We ran WC on FeCdIn8 in C222 (+5.4% shear strain between [010] and [100]) and found that its density of states within about 0.2 eV of the Fermi level is 0.582 states/eV per atom, its spin polarisation near the Fermi level is -33.78 %, its largest spin moment on one atom is 2.087 μB, its energy relative to the unstrained cell is 2.037 meV/atom and its shear stress is 0.498 GPa.
We ran GGA-PBEsol on monoclinic Ru2Ta4N3 in C2/m (on the lattice of Ta4Nb2N3) and found that its density of states within about 0.2 eV of the Fermi level is 0.659 states/eV per atom.
When rhombohedral TaTiCN in R3m (at 6 GPa) is calculated with r²SCAN, the density of states within about 0.2 eV of the Fermi level is 0.319 states/eV per atom and the mean Fermi velocity is 6.898 10⁵ m/s.
We ran TPSS on Sb in I41/amd and found that its density of states within about 0.2 eV of the Fermi level is 0.529 states/eV per atom and its mean Fermi velocity is 14.18 10⁵ m/s.